First-principles data

| Compound | Symmetry | Case | Method | Substitution energy E_sub [eV] |
|---|---|---|---|---|
| TiAl2 | Cmmm | V substituting for Ti, 1 in 12 | PBEsol | 0.73 |